Calculated properties

crystal  space group  system  method  remark  binding-energy shift of the Zr 3d photoemission peak from its position in the defect-free material [eV]
monoclinic ZrO2  #14  Ge substitutional on Zr, charge 0, atom: Zr with 7 O at 2.04 to 2.29 Å, 3.8 Å from the defect  HSE06 ΔSCF on r²SCAN geometries  such values missed their lab check, which had only other elements  0.23
HfZrO4  Pc  Au on Hf's site, polar orthorhombic phase, Hf and Zr in alternate (001) planes, charge -3, atom: Zr with 7 O at 2.04 to 2.31 Å and 1 Au at 2.84 Å, 2.8 Å from the defect  HSE06 ΔSCF on r²SCAN geometries  such values missed their lab check, which had only other elements  -0.62